Computed values

| compound | case | theory | AIE [eV] | AEA [eV] |
|---|---|---|---|---|
| gaseous CF3 | name: trifluoromethyl radical | B2GP-PLYP-D3(BJ)//ωB97X-D3(BJ) | 9.07 | 1.66 |